DFT (LDA) predicts that Ti2SSeTe2 (P3m1) (-3.6% biaxial strain in the (0001) plane, other dimensions held) has a DOS within ~0.2 eV of E_F of 0.510 states/eV per atom, an elastic strain energy of 25.35 meV per atom and a mean biaxial stress (tension positive) of -5.450 GPa.
DFT (LDA) predicts that CsPbBr3 (R-3c, No. 167) ((0001) plane strained biaxially by +3%) has an elastic strain energy of 7.086 meV per atom and a mean biaxial stress (tension positive) of 1.049 GPa.
PBEsol+DMFT gives Rh2CuGe (P4/mmm, No. 123) a largest paramagnetic-state d-shell local moment at long times of 0.062 μ_B, a maximum equal-time d-shell moment of 1.164 μ_B and an effective mass enhancement of 1.136.
DFT-HSE06 gives CsNO3 (R3m, No. 160) a CBM effective mass of 2.13 m_e.
DFT-HSE06 predicts that Pd3In (Pm-3m) (-0.75% biaxial strain in the (111) plane) has a mean Fermi speed of 5.217 10⁵ m/s, an elastic strain energy of 1.442 meV per atom and a mean biaxial stress (tension positive) of -1.979 GPa.
PET-OMat-S (machine-learned potential) gives CuHg2GaTeS3 (Cm, No. 8) an E_form of -0.28 eV per atom.
vdW-DF3-opt2 gives LaH2I (P-3m1, No. 164) (shear strain of +5.4% between the [11-20] and [0001] directions) an elastic strain energy of 1.615 meV per atom and a shear stress of 0.438 GPa.
DFT-HSE06 gives stannite Cu2CdGeSe4 (I-42m) (-3.6% biaxial strain in the (001) plane, other dimensions held) a theoretical smallest valence-to-conduction band gap at the same k-point of 1.187 eV, an elastic strain energy of 28.92 meV per atom and a mean biaxial stress (tension positive) of -5.791 GPa. In the lab, unstrained Cu2CdGeSe4 (α, stannite type, I-42m) shows a band gap of 1.29 eV.